According to AM05, GaO3V [R-3] has a maximum local spin moment of 1.792 μB.
At the PBE+U level, the (110) surface of zinc-blende CuCl [F-43m] (3.8 Å film) (remark: doubtful: it includes the strain energy of another functional's geometry) shows a surface energy γ of 0.05 J m⁻².